Simulation summary

K₂AgRhF₆ (space group No. 225)
functional: PBEsol
lowest q = 0 optical phonon frequency ν_opt (minus sign if imaginary): -87.67 cm^-1
mean clamped-ion dielectric constant: 3.626
n_avg (long-wavelength limit, mean over directions): 1.904
optical anisotropy Δn (ne − no): 0.000